Simulation summary

[harmonic transition-state theory on optB88-vdW//rev-vdW-DF2] Ti(C6H6)2(NH3)(a) → Ti(C6H6)(NH3)(a) + C6H6(a), TiN(100), N/Ti termination (remark: the same calculation in rev-vdW-DF2 missed its lab check on barriers; the path may rise further; only an estimate, as no saddle converged): log10 of the forward rate coefficient in s⁻¹ at 200 °C = 4.1, log10 of the forward rate coefficient in s⁻¹ at 300 °C = 5.5, log10 of the forward rate coefficient in s⁻¹ at 400 °C = 6.6, lg(k_rev/s⁻¹) at 300 °C, site-normalised, unit coverages = -2.5
[RPBE] near-interface Si dangling bond backed by three Si, HfO2 on Si(001), 0.7 Å into the Si from interface 2, the lower (001) face of Si against HfO2, total charge 0, reaction: Si-H → H in one of that atom's back bonds (remark: one path at one site in one model; the end is hardly a minimum; the products have a lower arrangement; the same calculation in HSE06 missed its lab check): backward barrier = 0.00 eV, total-energy change from initial to final state = 1.15 eV
[RPBE//rev-vdW-DF2] the reaction TaBr5* → TaBr4* + Br* on Al-terminated Al3Ta(110) precovered with 3.6 CH3CH(CH2)CH3 per nm², 1.4 nm² cell (remark: the layer rearranges into a higher form than its reference, and a lower one may exist; any barrier to entering the layer is left out): saddle-point energy with respect to the gaseous reactant = 1.85 eV
[ωB97X-D3(BJ)] gas-phase reaction RhHCl2 + H2 → RhH2Cl + HCl: r_Rh–H (new bond in product 1) = 1.50 Å, BO_Mayer(Rh–H) of the new bond in product 1 = 0.96, q_Hirshfeld(Rh) in product 1 = 0.34 e, r(H–Cl) for the bond formed in the second product = 1.28 Å, Mayer bond order of the new H-Cl bond in the second product = 0.99
[vdW-DF2] Ti(OiPr)4 adsorbed on bare Ti(0001), coverage 0.64 per nm², reacted: split into TiC9H20O3 (on Ti), H (on Ti) and C3H7O (on Ti), 1 Ti-O and 1 C-H bonds opened (remark: the same calculation in r2SCAN+rVV10 missed its lab check; other products may be lower): reactive chemisorption energy, gas-phase reference (negative = exothermic) = -4.19 eV
[r2SCAN ΔSCF on r2SCAN+rVV10 geometries] Al2O3 (amorphous, 7.2 surface OH per nm²), O atom (bonded to C and Si; one of 3 alike) of intact adsorbed Si(OEt)4, surface coverage 0.45 nm⁻² (remark: its lab check passed, but had no case like this; one small patch, and a learned potential made the glass; the surface is metastable, as it has a lower form): binding energy Eb of the oxygen 1s level with respect to the vacuum level of the surface without adsorbates (calibrated to one measured line) = 538.02 eV, O 1s binding energy shift relative to the substrate peak = 1.98 eV, O 1s BE shift from the substrate line (initial-state part only) = 1.35 eV, final-state component of the O 1s CLS (referenced to the substrate line) = 0.63 eV
[HSE06] cubic BN, manganese-on-boron substitution, defect charge -1, electron spin 5/2, local symmetry close to Td: spin population summed over all B atoms = 0.25 electrons, spin population summed over all Mn atoms = 4.21 electrons, spin population summed over all N atoms = 0.54 electrons
[ωB97M-V//ωB97X-D3(BJ)] vapor-phase ligand-exchange reaction of Hf(N(CH3)2)4 with BCl3 to Hf(N(CH3)2)3Cl + BCl2N(CH3)2 (remark: not checked against measurements): TS enthalpy at 298 K relative to separated reactants (singlet pathway, step 2 of 2) = -162.9 kJ/mol
[optB88-vdW//rev-vdW-DF2] IrCl(CO)3* → Ir(CO)3* + Cl* on Ir(111) precovered with 5.8 CH3/nm², lateral cell area: 1.03 nm² (remark: the same calculation in rev-vdW-DF2 missed its lab check on clean surfaces' barriers; an adsorbed state may be short-lived; no saddle, as the path falls straight to the products): energy barrier of the proposed pathway from the adsorbed reactant = 0.12 eV
[r2SCAN-D4//ωB97X-D3(BJ)] gas-phase oxygen transfer Ir(Me-amd)(CO)2 + N2O → IrO(Me-amd)(CO)2 + N2, Me-amd: N,N'-dimethylacetamidinate (remark: the same calculation in ωB97M-V missed its lab check on transition metals' reaction enthalpies): enthalpy change of the reaction at 298 K = -7.0 kJ/mol
[harmonic transition-state theory on rev-vdW-DF2] CH2CH2I* → C2H4* + I* on Ru(0001) (remark: this method missed its lab check on barriers; no saddle, as the path falls straight to the products; a reactant or product has no intact minimum): lg(k_rev/s⁻¹) at 300 °C, site-normalised, unit coverages = -7.3
[HSE06 ΔSCF] (001)-oriented monoclinic HfO2 on amorphous SiO2, Hf atom (bonded to 6 O at 2.05 to 2.30 Å; 2.1 Å from the defect's centre; 4.1 Å into the monoclinic HfO2 from the interface) at an O vacancy (charge 0; 5.9 Å into the monoclinic HfO2 from the interface) in a stack (remark: atoms' shifts narrowly missed their lab check; one small model of the interface; the frozen core made Hf's shifts 21% too large in test molecules): ΔBE (Hf 4f, same atom, with defect minus without) = -0.80 eV
[r2SCAN+rVV10] a-Al3O3N, one Ne atom, solute at rest in its lowest-energy site in one amorphous cell, centred 2.18 Å from the nearest atom of the solute-free host, minimum solute–host separation r(Ne–Al) = 2.27 Å (remark: a learned potential made the glass): harmonic vibrational frequency of the guest's highest mode with the glass atoms frozen = 280 cm-1, 2nd largest harmonic wavenumber of the guest species with the host immobilized = 220 cm-1, rigid-host harmonic frequency ω of guest mode 3 (in descending order of frequency) = 140 cm-1
[RPBE on rescaled r2SCAN geometries] TiAlN2 (I4_1/amd), S bound to the Al vacancy, S neighboring 2 N, after a single Ti hop from its own site to one normally held by Al, counting the energy to form the vacancy, S2 gas as S source, removed Al sent to its elemental reservoir (remark: not checked against measurements): heat of solution without zero-point correction = 5.10 eV, E_sol incl. r2SCAN ZPE = 5.16 eV
[G0W0@ωB97X-D3(BJ)//ωB97X-D3(BJ)] gaseous SeO, name: selenium monoxide (remark: not checked against measurements): binding energy of occupied level 1, counted from the highest, with levels of like energy grouped = 10.1 eV, binding energy of occupied level 2, counted from the highest, with levels of like energy grouped = 12.6 eV, binding energy of occupied level 3, counted from the highest, with levels of like energy grouped = 13.9 eV, binding energy of occupied level 4, counted from the highest, with levels of like energy grouped = 14.5 eV, binding energy of occupied level 5, counted from the highest, with levels of like energy grouped = 14.8 eV, binding energy of occupied level 6, counted from the highest, with levels of like energy grouped = 20.1 eV
[HISS] β-Si3N4 (P63/m), Tc on Si's site, net spin 2 μB at charge -3 and 3 μB at charge -4, in a metastable form at charge -3 (remark: one charge is never the lowest (negative U); an unsure charge correction; such values missed their lab check): reorganization energy in charge state -3, from the optimized geometry of charge state -4 = 1.42 eV, reorganization energy in charge state -4, from the optimized geometry of charge state -3 = 1.40 eV
[rev-vdW-DF2] clean Co(0001) single-crystal surface, ordered monolayer of the phosphonic acid C10H6F17O3P (R-PO(OH)2 → RPO3* + H2, R = 1H,1H,2H,2H-perfluorodecyl), molecular coverage 3.81 nm⁻², 2 per periodic cell (remark: not checked against measurements): reaction energy per molecule relative to the uncoated surface and gas-phase molecules (negative = favorable) = -1.97 eV, energy change per unit area on reaction of the gas with the uncoated surface (negative if energy is released) = -7.5 eV/nm², bare-surface work function Φ0 = 5.23 eV
[optB88-vdW//rev-vdW-DF2] *RhCl(CO) → *RhCl + *CO on Rh(211) (CO precoverage 5.6 nm⁻²), lateral cell area: 1.07 nm² (remark: the same calculation in rev-vdW-DF2 missed its lab check on clean surfaces' barriers; an adsorbed state may be short-lived; the saddle has no imaginary mode on a rigid slab; the saddle is mainly another motion than the bond's breaking): forward barrier Ea,fwd, referenced to the adsorbed reactant = 0.10 eV
[r2SCAN with half a core hole] amorphous multicomponent oxide with In, Ga and Zn cations in a mole ratio of 1:1:2, O atom (of those within 4 Å) whose 1s level changes most at an O vacancy (charge 0) (remark: such values missed their lab check; a learned potential made the glass; some sites may ionize in a larger cell; some sites aren't minima in HSE06; some sites include a lasting rearrangement of the glass): site-averaged O K-edge XANES onset energy (32 sites, 0.25 Mb cross-section criterion, 1 eV broadening, energy scale aligned with the measured ZnO peak) = 531.78 eV, lowest O K-edge XAS onset energy among 32 sites (at a cross section of 0.25 Mb, broadened by 1 eV, aligned to the experimental ZnO peak) = 530.56 eV, highest site-resolved O K-edge NEXAFS onset (32 sites, threshold of 0.25 Mb, spectra broadened by 1 eV and calibrated to the experimental peak of ZnO) = 532.74 eV, standard deviation (1σ) of the O K-edge absorption onset over 32 sites = 0.52 eV, mean E_onset at the O K edge (4 sites bonded to 2 Ga + 1 Zn, threshold 0.25 Mb, broadening 1 eV, calibrated to expt. ZnO peak) = 532.30 eV, mean E_onset at the O K edge (3 sites bonded to 1 Ga + 3 Zn, threshold 0.25 Mb, broadening 1 eV, calibrated to expt. ZnO peak) = 532.27 eV
[binary-encounter-Bethe (BEB) theory on G0W0 levels//ωB97X-D3(BJ)] gaseous Ir(O)H2, name: dihydridooxoiridium (remark: not checked against measurements): total electron-impact ionization cross section at 10 eV = 0.0479 Å², total electron-impact ionization cross section at 12 eV = 0.494 Å², total electron-impact ionization cross section at 15 eV = 1.43 Å², total electron-impact ionization cross section at 20 eV = 3.44 Å², total electron-impact ionization cross section at 30 eV = 6.01 Å², total electron-impact ionization cross section at 50 eV = 8.07 Å²
[HSE06 on r2SCAN geometries] amorphous In-Ga-Zn oxide (In:Ga:Zn = 2:3:1), O atom (bonded to 2 In and 2 Ga; 2.73 Å from the defect) at interstitial H (charge -1; as H on metal; nearest metals Ga at 1.5 Å, Ga at 2.4 Å, Ga at 2.8 Å, Ga at 3.1 Å and Ga at 3.3 Å) (remark: such values missed their lab check; a learned potential made the glass; usually not the lowest form at this charge; includes a lasting rearrangement of the glass): oxygen-17 quadrupolar coupling C_Q = 1.67 MHz
[r2SCAN+rVV10//rev-vdW-DF2] atomic H adsorbed on Ru/Si-terminated CsCl-type RuSi(110) precovered with 3.1 PF3 per nm², 0.97 nm² cell (remark: the same calculation in rev-vdW-DF2 missed its lab check on clean surfaces): ΔEf (vs. H2(g)) = -0.32 eV, change in E_ads with respect to the pristine surface (positive = less strongly bound) = -0.04 eV
[rev-vdW-DF2//r2SCAN+rVV10] originally adsorbate-free Si(100) with buckled dimer rows in p(2×2) order, with 5.1 I nm⁻² added by adsorption, reaction 1/2 I2(g) → I(surface), A = 1.18 nm² per surface cell (remark: r2SCAN+rVV10 missed its lab check on metals): mean energy of reaction for building up this coverage from zero = -1.81 eV, average reaction energy from 3.4 per nm² to this coverage = -1.70 eV
[r2SCAN+rVV10] Fe adatom on W(100) (remark: this method missed its lab check on barriers; the slab's magnetism may be an artefact): adatom migration barrier for hopping in the most favorable direction = 1.187 eV, hopping diffusion barrier along the second easiest direction = 1.236 eV
[transition-state theory with Eckart tunneling on ωB97M-V//ωB97X-D3(BJ)] gas-phase reaction of CoH(PF3)3 with CH3CH2I giving the oxidative-addition product CoH(C2H5)I(PF3)3 (remark: this method missed its lab check on rates; may be far slower at low pressure; backside and radical paths weren't searched): log₁₀[k∞(100 °C)/(cm³ molec⁻¹ s⁻¹)] = -22.7, log₁₀[k∞(200 °C)/(cm³ molec⁻¹ s⁻¹)] = -21.3, log₁₀[k∞(300 °C)/(cm³ molec⁻¹ s⁻¹)] = -20.3, log₁₀[k∞(400 °C)/(cm³ molec⁻¹ s⁻¹)] = -19.6
[PBEsol ΔSCF on r2SCAN+rVV10 geometries] β-Ga2O3(010) fluorinated with 2.9 terminal F and 8.7 bridging F per nm², Cl atom (bonded to 2 Ga of the surface) of reacted SiMe3Cl (split into C3H9Si (on F) and Cl (on Ga)), surface coverage 0.73 nm⁻² (remark: not checked against measurements; the surface is metastable, as it has a lower form; other products may be lower): Cl 2p3/2 binding energy shift relative to Cl bonded to Si in gas-phase trimethylchlorosilane = 1.24 eV
[r2SCAN+rVV10] a free-standing (001) film of 6 cation layers cut from polar orthorhombic (Pca21) HfO2, polar axis c, 1×2 cell, with 2 × (OH⁻ added on the positive face and H⁺ added on the negative face), doped with 2 N for O and 1 O vacancy per 52 Å² cell, dopants in the outermost cation layer at the polarization's positive face (remark: not checked against measurements; includes a lasting rearrangement of the host; sensitive to the arrangement of H; the k-mesh can miss a band edge): ionisation energy EI on the P+ side = 6.82 eV, ionization potential (IP) of the negative polar face = 5.58 eV, electron affinity E_vac − EC on the side with positive bound polarization charge = 2.89 eV, EA (negative polar face) = 1.65 eV, theoretical band gap (counting any surface states) = 3.93 eV
[binary-encounter-Bethe (BEB) theory on G0W0 levels//ωB97X-D3(BJ)] gaseous GeMeI2, name: diiodo(methyl)germanium (remark: this method missed its lab check): peak electron-impact TICS = 18.4 Å²
[r2SCAN] amorphous In-Ga mixed oxide with a molar In-to-Ga ratio of 1:5, 12 O atoms (those within 4 Å of the defect) at an O vacancy (charge 0; the missing O was bonded to 4 Ga; nearest metals Ga at 1.9 Å, Ga at 1.9 Å, Ga at 2.4 Å, Ga at 2.8 Å and Ga at 3.1 Å) (remark: not checked against measurements; a learned potential made the glass; includes a lasting rearrangement of the glass): initial-state contribution to the mean oxygen 1s binding-energy shift from the same atoms in the absence of the defect = -0.18 eV
[binary-encounter-Bethe (BEB) theory on G0W0 levels//ωB97X-D3(BJ)] gaseous Al(C5Me5), name: (pentamethylcyclopentadienyl)aluminium (remark: this method missed its lab check): peak electron-impact TICS = 30.6 Å²
[LAK on r2SCAN geometries] amorphous In-Ga oxide (In:Ga = 1:2), Ga atom (bonded to 4 O; 3.72 Å from the defect) at interstitial H (charge +1; as a hydroxyl; nearest metals Ga at 2.5 Å, Ga at 2.7 Å, Ga at 2.7 Å, In at 2.7 Å and Ga at 3.3 Å) (remark: such values missed their lab check; a learned potential made the glass): ⁷¹Ga quadrupolar coupling constant C_Q = -19.2 MHz
[optB88-vdW//rev-vdW-DF2] HCOOH* → COOH* + H* on Mo(110) precovered with 3.6 PF3/nm², lateral cell area: 1.12 nm² (remark: the same calculation in rev-vdW-DF2 missed its lab check on clean surfaces' barriers; any barrier to entering the layer is left out): saddle-point energy with respect to the gaseous reactant = -1.38 eV